Simulation summary

## hydroxylated bixbyite In2O3(111), with 3.4 bridging OH per nm², C atom (in C9H17N2Zr; bonded to 3 H and N; 1.8 Å above the adsorbate-free surface's top heavy atom; one of 3 alike) of the adsorbed product of the step O-H* + ZrCp(NMe2)3 → O-Zr(C5H5)(NMe2)2* + HNMe2, coverage 0.56 per nm²
HSE06 ΔSCF on r²SCAN+rVV10 geometries results
remark: not checked against measurements; the product may have lower forms
C 1s core-level shift relative to C bonded to 3 H and N in gas-phase ZrCp(NMe2)3: -0.91 eV

## bare GaN(10-10), C atom (bonded to 2 H, C and S) of intact adsorbed EtSH, coverage 1.01 per nm²
HSE06 ΔSCF on r²SCAN+rVV10 geometries results
remark: not checked against measurements; at best metastable, as a reacted form is lower
core-level C 1s binding-energy shift relative to C bonded to 2 H, C and S in gaseous EtSH: -0.39 eV

## clean (010) face of orthorhombic NiSi (Pnma, shortest axis b), C atom (bonded to 3 F, and to Si of the surface) of intact adsorbed CF3, θ = 0.89 nm⁻²
RPBE ΔSCF on r²SCAN+rVV10 geometries results
remark: not checked against measurements; the thin slab distorts; the surface is metastable, as it has a lower form; at best metastable, as a reacted form is lower
EB(C 1s) + Φ(adsorbate-free surface) − EB(C 1s of C bonded to 4 H in gas-phase CH4): 3.70 eV

## α-quartz SiO2(0001) with 9.7 geminal silanols per nm², C atom (in C6H20AlN3; bonded to 3 H and N; C-N 1.48 Å; one of 5 alike) of reacted Al(NMe2)3 (turned into C6H20AlN3 (with H2 from the slab, on O)), coverage 0.70 per nm²
PBEsol ΔSCF on r²SCAN+rVV10 geometries results
remark: not checked against measurements; other products may be lower
C 1s CLS (reference: C bonded to 3 H and N in gas-phase Al(N(CH3)2)3): 1.11 eV

## bare (111)-oriented copper surface, C atom (bonded to 3 H and N; one of 6 alike) of intact adsorbed HfCp(NMe2)3, θ = 0.67 nm⁻²
PBEsol ΔSCF on r²SCAN+rVV10 geometries results
remark: not checked against measurements
work-function-corrected C 1s BE shift (adsorbate-free surface Φ added) relative to C coordinated to 3 H and one N in tris(dimethylamino)cyclopentadienylhafnium vapor: -0.30 eV

## hydroxylated m-HfO2(-111) with terminal and bridging OH coverages of 2.3 and 2.3 nm⁻², C atom (bonded to 3 H and O; C-O 1.39 Å) of intact adsorbed Ti(OMe)4, θ = 0.76 nm⁻²
r²SCAN ΔSCF on r²SCAN+rVV10 geometries results
remark: not checked against measurements; a bond of the surface opens
core-level C 1s binding-energy shift (relative to C bonded to 3 H and O in gaseous Ti(OMe)4): 0.70 eV
initial-state part of the C 1s shift (relative to C bonded to 3 H and O in gaseous Ti(OMe)4): 1.60 eV
final-state (screening) part of the C 1s shift (relative to C bonded to 3 H and O in gaseous Ti(OMe)4): -0.90 eV

## SiO2 on 4H-SiC(0001) and (000-1), C atom (bonded to 4 Si at 1.85 to 2.14 Å; 3.0 Å from the defect's centre; 3.9 Å into the 4H-SiC from the interface at the Si face (0001) of 4H-SiC) at a C vacancy (charge -2; 6.4 Å into the 4H-SiC from the interface at the Si face (0001) of 4H-SiC) in a stack
r²SCAN ΔSCF on HSE06 geometries results
remark: atoms' shifts narrowly missed their lab check; one small model of the interface
change in the same atom's C 1s binding energy on introducing the defect: -1.37 eV

## La2O3(0001) (hexagonal phase, clean surface), C atom (bonded to H, 2 C and Hf; one of 5 alike) of intact adsorbed HfCp(NMe2)3, θ = 0.83 nm⁻²
r²SCAN ΔSCF on r²SCAN+rVV10 geometries results
remark: not checked against measurements; a little less sure, as it converged slowly
ΔEB(C 1s) vs. C bonded to H, 2 C and Hf in HfCp(NMe2)3(g): -0.97 eV
final-state (screening) contribution to the C 1s core-level binding-energy shift relative to C bonded to H, 2 C and Hf in gaseous HfCp(NMe2)3: -0.89 eV

## bare Ge(100), with buckled dimers (p(2×2)), C atom (bonded to 2 C and Co, and to Ge of the surface) of intact adsorbed dicobalt hexacarbonyl tert-butylacetylene, coverage 0.78 per nm²
HSE06 ΔSCF on r²SCAN+rVV10 geometries results
remark: not checked against measurements; partly dissociated, with a bond stretched by over 18%
core-level C 1s binding-energy shift (relative to C bonded to 2 C and 2 Co in gaseous CCTBA): -1.58 eV

## bare Co(0001), C atom (bonded to 3 H and N; one of 6 alike) of intact adsorbed SiH(NMe2)3, coverage 1.19 per nm²
r²SCAN ΔSCF on r²SCAN+rVV10 geometries results
remark: not checked against measurements; at best metastable, as a reacted form is lower; the hole is probably overscreened in this small cell
EB(C 1s) + Φ(adsorbate-free surface) − EB(C 1s, C bonded to 3 H and N in gas-phase SiH(NMe2)3): -0.14 eV
final-state (screening) part of the C 1s shift (relative to C bonded to 3 H and N in gaseous SiH(NMe2)3, after adding the adsorbate-free surface's work function): -1.65 eV

## clean (10-10) surface of wurtzite ZnO, C atom (in C2H6N; bonded to 3 H and N; C-N 1.42 Å) of the adsorbed product of the step Hf(NMe2)4 → Hf(NMe2)3* + NMe2*, θ = 0.75 nm⁻²
PBEsol ΔSCF on r²SCAN+rVV10 geometries results
remark: not checked against measurements; the product may have lower forms
carbon 1s core-electron binding-energy shift relative to C bonded to 3 H and N in gaseous Hf(NMe2)4, averaged over 8 such atoms: -0.58 eV

## hydroxylated (0001) surface of α-Al2O3 with a bridging OH density of 15.3 nm⁻², C atom (in a molecule with no bond to the surface; bonded to 2 H and 2 C) of intact adsorbed EtCOOH, θ = 0.73 nm⁻²
HSE06 ΔSCF on r²SCAN+rVV10 geometries results
remark: not checked against measurements
core-level C 1s binding-energy shift (relative to C bonded to 2 H and 2 C in gaseous EtCOOH): -1.10 eV